LDA gives calcium zirconium oxide (P3m1, #156) (+1% biaxial strain in the (0001) plane) an energy relative to the unstrained cell of 2.269 meV/atom and a mean in-plane stress, positive in tension of 3.154 GPa.